Computed values

r2SCAN gives a (010) slab of monoclinic Sn$_3$GaPt$_2$Ca$_2$ (space group Cm) (t$_{film}$ = 6.6 Å) a density of states within about 0.2 eV of the Fermi level of 0.463 states/eV per atom.
PBEsol predicts that Cd3Zn2S3Te2 (space group Cm) has a formation energy of -0.55 eV/atom.